Calculations on gaseous Co(CO)(NO)(NMe3) (name: carbonyl(nitrosyl)(trimethylamine)cobalt) with ωB97X-D3(BJ) yield a charge on the Co atom from Hirshfeld population analysis (HPA) of 0.06 e, a net Hirshfeld charge on coordinated CO of -0.08 e, a Hirshfeld population charge on the nitrosyl ligand of -0.27 e and a Hirshfeld charge on the NMe3 ligand of 0.28 e.